Within HSE06 ΔSCF on r²SCAN+rVV10 geometries, a surface Al atom (bonded to 5 O; 2.4 Å below the adsorbate-free surface's top heavy atom) beside intact adsorbed ZnEt2 on bare amorphous Al2O3 (coverage 0.90 per nm²) (remark: its lab check passed, but had no case like this; one small patch, and a learned potential made the glass; its calibration, in a metal, may not carry over; at best metastable, as a reacted form is lower; a bond of the surface opens) is found to have a BE(Al 2p3/2) relative to E_vac of the surface prior to adsorption (single-line experimental calibration) of 80.49 eV. A surface Al atom (bonded to 3 N, and to B of the adsorbate; level with the adsorbate-free surface's top heavy atom) beside reacted B2H6 (rearranged) on clean AlN(10-10) (adsorbed at an areal density of 1.08/nm²) was studied in HSE06 ΔSCF on r²SCAN+rVV10 geometries (remark: its lab check passed, but had no case like this; its calibration, in a metal, may not carry over; other products may be lower), where its BE(Al 2p3/2) relative to E_vac of the surface prior to adsorption (single-line experimental calibration) equals 78.86 eV.